TaB2 (tantalum diboride) [I41/amd], (100) slab, 4.8 Å film
functional: HISS
remark: doubtful: it includes the strain energy of another functional's geometry
specific surface energy: 3.03 J m-2